According to DFT (r2SCAN), a (111) slab of orthorhombic FeB (iron monoboride) (#63) has a ΔE_F* (r2SCAN) of -0.80 eV.
According to r2SCAN+rVV10, rhombohedral Y5Li3Te8 (#166) has a volume of 28.3 A^3/atom.